HSE06 run on Ba₂N₃Nb (001) surface (space group No. 15), 13.1 Å slab finished: surface energy = 0.67 J/m²
rVV10+SOC run on Pt2Au (space group P-3m1), (0001) surface, 20.9 Å film finished: surface energy = 1.67 J/m²
MS-B86bl run on AsRh₂SiSr (100) surface (space group No. 107), 6.2 Å slab (remark: doubtful: it includes the strain energy of another functional's geometry) finished: surface energy = 1.18 J/m²
mBEEF run on AuMg₃Pd₂Y₃ (101̄0) surface (space group No. 189), 6.4 Å slab (remark: doubtful: it includes the strain energy of another functional's geometry) finished: surface energy = 1.19 J/m²
HSE06 run on Al₃As₃In₂P₂ (100) surface (space group No. 5), 9.1 Å slab finished: surface energy = 1.01 J/m²
PBEsol run on Cu₄P₂Sc (112̄0) surface (space group No. 166), 3.9 Å slab finished: surface energy = 1.23 J/m²
PBEsol run on Au₃La₃Mg₂Sn (010) surface (space group No. 38), 19.6 Å slab finished: surface energy = 1.18 J/m²
PBEsol run on Al₃Ni₂Ru₃Ti₂ (110) surface (space group No. 99), 8.5 Å slab finished: surface energy = 2.28 J/m²
PET-OMAD-S (machine-learned potential) run on Ag2CuInSe4 (space group I-42m), (100) surface, 3.6 Å film finished: surface energy = 0.26 J/m²
SevenNet-l3i5+D3(BJ) (machine-learned potential) run on NaPSe₃ (110) surface (space group No. 12), 12.0 Å slab finished: surface energy = 0.22 J/m²
r2SCAN run on AlGe₂Pt₇ (100) surface (space group No. 139), 4.0 Å slab finished: surface energy = 1.74 J/m²
LDA run on Mg3N2 (space group R-3c), (11-20) surface, 8.1 Å film (remark: doubtful: it includes the strain energy of another functional's geometry) finished: surface energy = 1.91 J/m²
HSE06 run on AmCl3 (space group P63/m), (0001) surface, 4.1 Å film (remark: doubtful: it includes the strain energy of another functional's geometry) finished: surface energy = -0.06 J/m²
PBEsol run on BaNiGe (space group Cmce), (001) surface, 11.6 Å film finished: surface energy = 1.16 J/m²
HSE06 run on O₃Sr (100) surface (space group No. 41), 14.7 Å slab finished: surface energy = 0.48 J/m²
HSE12s+SOC run on Au₂Ca₄Sr (001) surface (space group No. 11), 8.1 Å slab (remark: doubtful: it includes the strain energy of another functional's geometry) finished: surface energy = 0.51 J/m²